Calculated properties

FeAl3 (P63/mmc); DFT (PBEsol); cell volume per atom 13.9 Å³ per atom
ThOF₂ (P2₁/m, monoclinic); r2SCAN meta-GGA; cell volume per atom 15.7 Å³ per atom
KIrSe₂ (P6₃/mmc, hexagonal); DFT (PBE); cell volume per atom 23.5 Å³ per atom
Li₂CoO₃ (P2₁/m, monoclinic); r²SCAN+U; cell volume per atom 8.0 Å³ per atom